Q: What does PBEsol (partly with r²SCAN force constants) + T-matrix and Boltzmann transport give for Sr on Si's site in β-Si3N4 (P63/m) (charge -2, Sr relaxed off the site, like an interstitial beside a vacancy, no free-carrier scattering, 1e20 defects/cm³, averaged over directions) (remark: the same calculation in r2SCAN missed its lab check on dopants that give free carriers; the defect's scattering is probably a little low; this method makes the pure crystal's conductivity far too high)?
A: The lattice thermal conductivity at 300 K (with only the defect's force-constant change) is 64.2 W/(m K).

Q: What does r²SCAN + T-matrix and Boltzmann transport give for rhenium incorporated on the carbon sublattice in 4H-carborundum (4H structure, C(k) site, net charge +1, spin 2S = 2, Re off-center after relaxation, free-carrier scattering omitted, 1E20 defects/cc) (remark: this method missed its lab check on dopants that give free carriers; the defect's scattering is probably a little low; leaves out scattering by the defect's spin or reorientation)?
A: The lattice thermal conductivity at 300 K (perpendicular to c) is 111 W/(m K) and the lattice thermal conductivity at 300 K (along c) is 102 W/(m K).